Calculated properties

According to PBE0-D3(BJ)//ωB97X-D3(BJ), F⁺ fragment ion production via e⁻ + FeF3 → FeF2 + F⁺ + 2e⁻ in the gas phase (remark: not checked against measurements) has a 0 K thermochemical limit for the reaction of 20.87 eV. At the ωB97M-V/SMD//B3LYP-D4 with 12 explicit outer waters plus a DLPNO-CCSD(T) correction found without them level, the aqueous equilibrium [ZrCl2(OH)2(H2O)2] + Cl⁻ + H⁺ ⇌ [ZrCl3(OH)(H2O)2] + H2O (remark: not checked against measurements, and ωB97M-V/SMD's mean absolute error on binding constants is 1.8 log units) shows a logarithm of the equilibrium constant (log_10 K) at 25 °C of 2.0. According to r²SCAN, Ce:HfO2, tetragonal P42/nmc, 6.25% cation-site substitution, dopants ordered into adjacent cation planes in turn perpendicular to the polar-phase b axis (Hf30Ce2O64 supercell, zero stress) (remark: the same calculation in r2SCAN+rVV10 missed its lab check; functionals disagree widely) has a ⟨ε^S⟩, static relative permittivity of 130.3, a lowest principal clamped static permittivity ε^S of 18.3, an intermediate principal static dielectric constant at constant strain of 179.4 and a maximum principal static dielectric constant, strain-clamped of 193.2. At the CCSD(T)//ωB97X-D3(BJ) level, gaseous AlMeEt (name: ethyl(methyl)aluminium) (remark: not checked against measurements) shows a first vertical ionization energy of 6.91 eV, an EA_vert of 0.74 eV, an adiabatic electron affinity of 1.03 eV and a vertical detachment energy (VDE) of the anion of 1.23 eV. At the dielectric-dependent r2SCAN hybrid on r2SCAN geometries level, the c-type threading dislocation in AlN in P63mc (b = [0001], u = [0001], lowest-energy core of those found, periodic array of dipoles, d_core–core = 19 Å) (remark: the same calculation in HSE06 missed its lab check) shows a highest occupied electronic state referenced to the bulk valence band edge (bulk E_g = 6.64 eV) of 0.98 eV and a lowest unoccupied level relative to the bulk VBM (bulk band gap 6.64 eV) of 5.44 eV. According to rev-vdW-DF2, solid Zn2(C10H24N3O)2(Et)2 (C10H24N3O has SMILES CN(C)CC([O-])(CN(C)C)CN(C)C) (molecular crystal, space group P-1, 1 formula unit per primitive cell) has a mass density of 1.301 g/cm³ and a frequency of the lowest optical mode at the Γ point of 43 cm-1. At the r²SCAN level, an O atom (bonded to 2 In and 1 Ga; to 2 In and 2 Ga without the defect; 2.48 Å from the defect) at an O vacancy (charge +2; the missing O was bonded to 2 In and 1 Zn; nearest metals In at 2.2 Å, In at 2.4 Å, Zn at 2.6 Å, Zn at 3.7 Å and Zn at 3.7 Å) in low-density amorphous InGaZnO4 (5.53 g/cm³) (remark: such values missed their lab check; a learned potential made the glass) shows a ¹⁷O quadrupolar coupling constant C_Q of -4.89 MHz and an electric-field-gradient (EFG) asymmetry η of 0.62. According to r²SCAN, substitutional B on the Al site in corundum (Al2O3) has a d_NN(B–O) at q = +1 of 1.41 Å, a B displacement from the ideal lattice site, charge state +1 of 0.81 Å, a d_NN(B–O) at q = -2 of 1.60 Å and a B displacement from the ideal lattice site, charge state -2 of 1.38 Å. At the CCSD(T)//ωB97X-D3(BJ) level, the gas-phase dissociative electron attachment e⁻ + TeEtCl → TeEt + Cl⁻ (remark: not checked against measurements) shows a 0 K thermochemical limit for the reaction of -0.89 eV. At the PBEsol on rescaled r2SCAN geometries (VASP) level, O solute atom at an P lattice site, coherent TB on (111), in InP in F-43m (rotation-type twin, total supercell charge +1) (remark: not checked against measurements; uncertain by about 0.005 eV from the potential step across the fault) shows a dopant segregation energy at the site closest to the fault plane, taken from the side of the polar fault with the lower dopant energy, negative values meaning segregation is favored of -0.033 eV. At the LAK on r2SCAN geometries level, an O atom (neighbours Ga at 1.83 Å (which has 4 O), Ga at 1.92 Å (3 O), Ga at 1.92 Å (5 O); 3.17 Å from the defect) at an O vacancy (charge +1; the missing O was bonded to 2 Ga; nearest metals Ga at 1.9 Å, Ga at 2.9 Å, Ga at 3.1 Å, Ga at 3.4 Å and Ga at 3.5 Å) in amorphous Ga2O3 (remark: a learned potential made the glass; this form is never the stable one in HSE06) shows an atomic s spin population ρ_s in the PAW sphere of 0.009 electrons and a p spin population ρ_p inside the atom's PAW sphere of 0.063 electrons. At the RPBE on rescaled r2SCAN geometries level, a free-standing 4.97 nm thick (0001) film of WC in P-6m2 (35 atomic layers, both faces W-terminated, 300 K, current along [11-20]) (remark: not checked against measurements; its bands differ slightly from the self-consistent ones) shows a width-normalized ballistic conductance of 19.3 G₀/nm, a Sharvin conductance per unit area of 0.300 ×10¹⁵ S/m², a specific ballistic conductance (G/A) divided by its bulk value of 1.09 and a bulk-normalized conductivity (CRTA, same τ as bulk) of 1.08.